Simulation summary

DFT (PBEsol) predicts that neutral antisite Rh on the Ti sublattice in MgTi2Rh3 [P4/mmm, tetragonal] (24-site supercell) has a mean density of states in a window of roughly ±0.4 eV centred on EF of 0.626 states/eV per atom.
HSE06 hybrid DFT gives Rb2AgBr3Cl [Amm2] a mean density of states in a window of roughly ±0.4 eV centred on EF of 0.325 states/eV per atom.
r2SCAN meta-GGA gives ZrTa5Mo6 [C2/m, monoclinic] a mean density of states in a window of roughly ±0.4 eV centred on EF of 0.906 states/eV per atom.
N12 predicts that ScHf2Zn9 [C2/m, monoclinic] has a mean density of states in a window of roughly ±0.4 eV centred on EF of 0.650 states/eV per atom.
HSE06 hybrid DFT predicts that a Pd-for-Ru substitution in Ta2RuCo5 [Cmmm, orthorhombic] (1 of 4 replaced) has a mean density of states in a window of roughly ±0.4 eV centred on EF of 0.326 states/eV per atom.
v2-sregTM gives HfZrFe4 [F-43m, cubic] a mean density of states in a window of roughly ±0.4 eV centred on EF of 0.732 states/eV per atom, a DOS spin polarization near EF of -9.09 % and a maximum site-projected spin moment of 1.882 Bohr magnetons.
r²SCAN+D3(BJ) predicts that PdNb2S6 [C2/m] has a mean density of states in a window of roughly ±0.4 eV centred on EF of 0.130 states/eV per atom.
DFT-LDA predicts that substitutional Hg (site 1 of 4) in Al [P31m, trigonal] (1 of 54 replaced) has a mean density of states in a window of roughly ±0.4 eV centred on EF of 0.444 states/eV per atom.
DFT (PBEsol) gives neutral antisite In on the Hf sublattice in HfPt4In [P21/m, monoclinic] (24-site supercell) a mean density of states in a window of roughly ±0.4 eV centred on EF of 0.454 states/eV per atom.
HSE06 hybrid DFT predicts that a Sn-for-Ta substitution in TaS2 [R-3m, rhombohedral] (1 of 8 replaced) has a mean density of states in a window of roughly ±0.4 eV centred on EF of 0.389 states/eV per atom.
DFT (PBEsol) predicts that Ag2In9Pb [Cm, monoclinic] (small pair separation) has a mean density of states in a window of roughly ±0.4 eV centred on EF of 0.425 states/eV per atom.
HSE06 hybrid DFT gives WMo3P6As2 [Cm] a mean density of states in a window of roughly ±0.4 eV centred on EF of 0.125 states/eV per atom.
OFR2 predicts that a Te-for-As substitution in MgNi2AsO6 [R3, rhombohedral] (1 of 4 replaced) has a mean density of states in a window of roughly ±0.4 eV centred on EF of 0.211 states/eV per atom, a DOS spin polarization near EF of 98.73 %, a total spin moment ms of the cell of 13 Bohr magnetons and a maximum site-projected spin moment of 1.507 Bohr magnetons.
DFT (PBEsol) predicts that an O-for-N substitution in Mo3Pd2N [P4132, cubic] (1 of 4 replaced) has a mean density of states in a window of roughly ±0.4 eV centred on EF of 0.528 states/eV per atom.
rVV10 predicts that TiSSe [Cmc21, orthorhombic] has a mean density of states in a window of roughly ±0.4 eV centred on EF of 0.379 states/eV per atom, an isotropic shear modulus μ (Hill approximation) of 20.35 GPa, an aggregate Young's modulus Y (VRH) of 51.98 GPa and a νH of 0.277.
DFT (PBEsol) predicts that an In-for-Ga substitution in Co3GaAl3 [R-3m, rhombohedral] (1 of 4 replaced) has a mean density of states in a window of roughly ±0.4 eV centred on EF of 0.545 states/eV per atom, a DOS spin polarization near EF of 6.55 %, a total spin moment ms of the cell of 2.837 Bohr magnetons and a maximum site-projected spin moment of 0.300 Bohr magnetons.